Computed values

| Crystal | Space group | System | measured | Theory | Remark | Formation energy per atom [eV atom⁻¹] |
|---|---|---|---|---|---|---|
| calcium germanide (CaGe2) | P-3m1 | - | - | revTPSS | - | -0.5 |
| vanadium tin telluride (VSnTe4) | P-3m1 | - | - | LDA | doubtful: it includes the strain energy of another functional's geometry | -0.1 |
| aluminum titanium carbide (Al4TiC4) | P-3m1 | - | - | optB88-vdW | doubtful: it includes the strain energy of another functional's geometry | -0.4 |
| Li2Mg3As2S | P4/mmm | - | - | LDA | doubtful: it includes the strain energy of another functional's geometry | -0.8 |
| TaCu | R-3m | - | - | PET-OMAD-S (machine-learned potential) | - | 0.3 |
| Ag2Co2TeO6 | C2/m | - | - | PBE+U | - | -1.2 |
| CoAgSn2 | P-3m1 | - | - | r2SCAN | doubtful: it includes the strain energy of another functional's geometry | 0.1 |
| Y4InN5 | R-3m | - | - | PBE | doubtful: it includes the strain energy of another functional's geometry | -1.5 |
| BiSbSeTe2 | C2/m | ordered C2/m structure with 67% unlike-atom pairs | - | PBEsol+D3(BJ) | - | -0.2 |
| ZrGe2SiS8 | C2/m | - | - | SevenNet-0 (machine-learned potential) | doubtful: it relaxed to a cell whose proportions differ from the given one's by over 8% | -0.4 |
| barium scandium tantalum oxide (Ba2ScTaO6) | P4/mmm | - | - | revTPSS | doubtful: it includes the strain energy of another functional's geometry | -3.2 |
| cadmium chromium sulfide (CdCrS2) | R3m | - | - | PET-OMat-S (machine-learned potential) | - | -0.4 |
| Cu2NiAg | F-43m | - | - | PBE | - | 0.2 |
| Ag-Mg compound AgMg | Pm-3m | - | formation enthalpy -37.6 kJ/mol (B2) | MACE-MPA-0 (machine-learned potential) | - | -0.3 |
| ordered Ta0.4Nb0.6C | P-6m2 | - | - | PBE | - | -0.2 |
| chalcopyrite CdSnAs2 | - | - | formation enthalpy -60.7 kJ/mol | PBEsol | - | -0.1 |